Crystal; Symmetry; Case; Functional; Lowest vibrational frequency of a small supercell strained 1.4% in shear (rigid translations removed, imaginary shown as negative) [THz]
BN; P6_3/mmc; layered hexagonal polymorph, sheared along [-12-10] on (10-10) planes, other stresses relaxed; r2SCAN+rVV10; 1.55